Simulation summary

formula  symmetry  theory  result
yttrium platinum copper silicide (YPtCuSi₂)  I4̄m2  DFT-r2SCAN  plasma energy ħω_p 5.29 eV; Fermi velocity v_F (rms) 7.45 ×10⁵ m/s; interconnect figure of merit ρλ 13.4 ×10⁻¹⁶ Ω m²; ω_p,min 4.81 eV; largest principal plasma frequency 6.13 eV; best-axis ρλ 10.0 ×10⁻¹⁶ Ω m²
Ru₅RhAl₆ intermetallic  Cmmm  DFT-r2SCAN  CIELAB lightness L* 62; a* coordinate in CIELAB color space 12; CIE 1976 b* coordinate -7; chroma in the CIE L*a*b* colour space 14
IrAgZn₂ intermetallic  P4/mmm  DFT-r2SCAN  interband contribution to ε_2 at 3 eV 9.3; interband contribution to ε_2 at 5 eV 7.0
Ca₈AsP₃Br₄  R3̄m  r2SCAN+rVV10  average Bader charge of Ca 1.46 e; average Bader charge of As -2.00 e; average Bader charge of P -2.04 e; average Bader charge of Br -0.88 e
lanthanum zinc gallium germanide (La₃ZnGa₃Ge₂)  P6̄2m  DFT-r2SCAN  number of 4s electrons per gallium atom in filled states 1.2; DOS-weighted average of E − E_F over occupied Ga 4s states -6.07 eV; number of 4p electrons per gallium atom in filled states 2.1; DOS-weighted average of E − E_F over occupied Ga 4p states -2.81 eV; number of 4s electrons per germanium atom in filled states 1.3; DOS-weighted average of E − E_F over occupied Ge 4s states -8.23 eV
lutetium titanium silicide (LuTiSi)  P4/nmm  DFT-r2SCAN  plasma energy ħω_p 2.88 eV; Fermi velocity v_F (rms) 3.75 ×10⁵ m/s; interconnect figure of merit ρλ 23.6 ×10⁻¹⁶ Ω m²; ω_p,min 1.71 eV; largest principal plasma frequency 3.32 eV; best-axis ρλ 18.4 ×10⁻¹⁶ Ω m²
strontium iridium platinum arsenide (Sr₂IrPt₃As₄)  P4̄m2  DFT-r2SCAN  PDOS(E_F) of strontium 4d orbitals per eV per atom of Sr 0.40; PDOS(E_F) of iridium 5d orbitals per eV per atom of Ir 1.42; PDOS(E_F) of platinum 5d orbitals per eV per atom of Pt 0.50; PDOS(E_F) of arsenic 4s orbitals per eV per atom of As 0.076; PDOS(E_F) of arsenic 4p orbitals per eV per atom of As 0.51
rubidium lead indium chloride (RbPbInCl₄)  I4mm  r2SCAN+SOC  energy separation of the spin-split valence bands 0.00 meV; conduction band spin-splitting energy 35 meV; conduction-band spin-splitting constant α 0.78 eV Å